Simulation summary

When Al2O3 (phase not stated) is measured, the mean surface energy is 0.905 J/m² (polycrystal). With r2SCAN, we obtain for the (110) face of Al2O3 (aluminum oxide) (Cc, No. 9) (remark: may be polar) a surface energy σ of 1.43 J m⁻².

Calculations on Ba2FeRh4B4 (barium iron rhodium boride) (Fmmm, No. 69) with r2SCAN yield a volumetric mass density of 7.91 g/cm^3, an energy above the convex hull of competing phases of 148 meV atom⁻¹, a cohesion energy of 5.40 eV/atom and a density of states at the Fermi level of 0.16 per eV per atom.

Calculations on the Co-Pd-Bi compound Co2PdBi (P4/nmm, No. 129) with r2SCAN+rVV10 yield a volumetric mass density of 10.25 g/cm^3, an energy above the convex hull of competing phases of 322 meV atom⁻¹, a cohesion energy of 4.07 eV/atom and a density of states at the Fermi level of 0.66 per eV per atom.

Calculations on BaU2O7 (barium uranium oxide) (I4/mmm, No. 139) with r2SCAN+U yield a calculated minimum direct band gap of 2.03 eV.

Calculations on Ta2O6(NO) (P4mm, No. 99) with r2SCAN+rVV10 yield an average volume per atom of 12.4 Å^3/atom.

When Sb2S3 (Pnma) is measured, the formation enthalpy is -141.8 kJ/mol (298 K). Calculations on Sb2S3 (Cmc21, No. 36) with r2SCAN+rVV10 yield a formation energy per atom of -0.30 eV/atom.

Calculations on Cu2HgSiTe2S2 (C2, No. 5) with HSE06 yield a calculated band gap E_g of 1.01 eV.

With r2SCAN+rVV10, we obtain for ZnGa2SiS6 (Cc, No. 9) an average volume per atom of 20.7 Å^3/atom.

Calculations on the Zr-Mn-Fe compound ZrMnFe (P-4m2, No. 115) with r2SCAN yield a formation energy per atom of -0.15 eV/atom.

With r2SCAN, we obtain for Li3SrGaSe4 (Pca21) a formation energy per atom of -1.39 eV/atom.

With r2SCAN, we obtain for the Zr-Mn-Au compound ZrMnAu2 (Fm-3m, No. 225) a magnetic moment of 0.00 μ_B/atom.

With r2SCAN, we obtain for ScGa4N5 (scandium gallium nitride) (Pmn21, No. 31) a formation energy per atom of -0.90 eV/atom.

Calculations on Ti2GeWN6 (Pc, No. 7) with r2SCAN yield a formation energy per atom of -0.82 eV/atom.

Calculations on TaCr2C2P (P63/mmc, No. 194) (double counting: fixed, bands: r2scan, kelvin: 600) with r2SCAN+DMFT at 600 K with a fixed double counting, paramagnetic yield a gap in the paramagnetic DMFT spectral function of 0.0 eV, a largest persistent on-site moment along one axis in the paramagnetic DMFT solution of 0.95 Bohr magnetons and a largest equal-time local moment along one axis in DMFT of 2.14 Bohr magnetons.

With r2SCAN+rVV10, we obtain for SnSiO4 (P2, No. 3) a magnetic moment of 0.00 μ_B/atom.

With r2SCAN+rVV10, we obtain for Tm4LuOsTe4 (thulium lutetium osmium telluride) (P-1, No. 2) a volumetric mass density of 9.32 g/cm^3 and an energy above the convex hull of competing phases of -33 meV atom⁻¹.